Simulation summary

baddeleyite-type HfO₂, vacancy-lanthanum pair (VO–LaHf), ground-state structure at each charge state q; DD-r2SCAN (remark: not checked against measurements); Ω_rel at q = 0: 7.7 Å³
amorphous phase of WO₃, one Ar atom, at one supercell's bottleneck, with a closest Ar–O contact of 3.40 Å and its centre 3.4 Å from the nearest atom of the empty host; r2SCAN+rVV10 (remark: not checked against measurements; a learned potential made the glass; its cells are open ones, with large voids; one of the path's saddles is unconfirmed, so the barrier may be too low); gas permeation barrier, taken as the maximum insertion energy along the easiest path through the glass with respect to the free gas: -0.11 eV; ZPE correction to the permeation barrier: 0.00 eV
first transition state in the aqueous cleavage of the Si-H bond of SiH(GeH3)(OH)-H (a cluster model of SiGe) by OH⁻, 3 further explicit waters, etchant at 1 mol/L, associative path; at this point: Si-O forms; ωB97M-V/SMD//B3LYP-D4; Wiberg bond order between the central Si and the leaving H: 0.87; IAO atomic charge at the Si centre: 0.92 e; IAO-derived partial atomic charge on the H being displaced: -0.21 e; Wiberg bond order (WBO) of the forming silicon–oxygen bond: 0.10
cubic zinc-blende AlN with 25% of the cations substituted by Mg and 8.33% by W, zero external stress, random alloy modelled by one Al₃₂Mg₁₂W₄N₄₈ SQS; r2SCAN+rVV10; effective coordination number of aluminum: 3.8; average first-shell bond length of Al: 1.893 Å; effective coordination number of magnesium: 3.8; average first-shell bond length of Mg: 2.045 Å; effective coordination number of tungsten: 4.0; average first-shell bond length of W: 1.869 Å
(2×2)-O_hcp/Ru(0001) at θ_O = 0.25, O atom (bonded to C, and to Ru of the surface; one of 3 alike) of intact adsorbed Cr(CO)6, θ = 0.99 nm⁻²; RPBE ΔSCF on r2SCAN+rVV10 geometries (remark: its lab check passed, but had no case like this; at best metastable, as a reacted form is lower); E_B(O 1s) (E_F = 0, calibrated to one experimental line): 531.10 eV
an O vacancy with added H near the interface of SiO2 on the polar faces of 4H-SiC, 5.0 Å into the amorphous SiO2 from interface 1, the Si face, (0001), of 4H-SiC against SiO2; DFT (r2SCAN) (remark: one site in one model; one charge is only metastable; the same calculation in HSE06 missed its lab check); thermodynamic transition level ε(0/-1) relative to the 4H-SiC valence band maximum: 2.78 eV
monoclinic ZrO₂ in P2₁/c, no. 14, selenium atom occupying an oxygen lattice site (SeO), charge +1, spin 1/2, on the O site with 3 Zr at a mean 2.09 Å, about C1 symmetry, nucleus: Zr with 6 O at 2.03 to 2.25 Å and 1 Se at 2.95 Å, 2.95 Å from the atom with the most spin; PBEsol on HSE06 geometries (remark: this charge is never the stable one; the isotropic part lacks core polarization); ⁹¹Zr anisotropic hyperfine coupling constant b (A∥ = a + 2b): -2.79 MHz
PtAl2 in Fm-3m, Sn on Al's site, rich limits set by the pure elements or spontaneous vacancies, ignoring other compounds; optB86b-vdW on r2SCAN geometries (remark: not checked against measurements); Sn impurity formation energy in the Pt-rich limit, referenced to bulk Sn: -0.48 eV; Sn impurity formation energy in the Al-rich limit, referenced to bulk Sn: 0.85 eV
gaseous HfCp2H, name: bis(cyclopentadienyl)hydridohafnium; binary-encounter-Bethe (BEB) theory on G0W0 levels//ωB97X-D3(BJ) (remark: not checked against measurements); total ionisation cross section σ_ion for 8 eV electrons: 0.688 Å²; total ionisation cross section σ_ion for 10 eV electrons: 1.90 Å²; total ionisation cross section σ_ion for 12 eV electrons: 4.07 Å²; total ionisation cross section σ_ion for 15 eV electrons: 7.73 Å²; total ionisation cross section σ_ion for 20 eV electrons: 14.1 Å²; total ionisation cross section σ_ion for 30 eV electrons: 23.0 Å²
Mn_2 on clean Ta-terminated θ-TaN(0001), most stable structure located, not reacted with the substrate; r2SCAN+rVV10 (remark: this method missed its lab check; the program warned about an electronic state; the slab's magnetism may be an artefact; its magnetic state differs between methods); binding energy per atom relative to isolated adatoms (positive = bound): -0.30 eV; energy required to detach a single atom from the cluster onto the bare surface as an isolated adatom: -0.60 eV; binding energy per atom relative to free atoms (positive = bound): 3.31 eV
HfZrO₄ in Pc, no. 7, yttrium-lanthanum pair (YHf–LaZr), polar orthorhombic phase, Hf and Zr in alternate (001) planes, charge -1, spin 1/2, about C1 symmetry, nucleus: Hf with 7 O at 2.02 to 2.27 Å, 4.01 Å from the atom with the most spin; hybrid DFT (HSE06) (remark: this charge is never the stable one); Voronoi spin population of the atom: 0.007 electrons; integrated p spin density inside the atomic PAW sphere: 0.002 electrons; d contribution to the site's PAW-sphere spin magnetisation: 0.003 electrons
restructured model of amorphous Si₃N₄ containing NH₂ and NH, one impact of a neutral 5 eV Cl atom, incident along the normal, aimed at a point 0.1 Å from the highest Si atom, on a line that passes 0.60 Å from H 0.7 Å above the top and 0.66 Å from N at the top, slab at 0 K, at the moment of the greatest force on the projectile; r2SCAN molecular dynamics (remark: the total energy wasn't well conserved; one trajectory, not a mean; a learned potential made the glass); E_k(projectile): 0.35 eV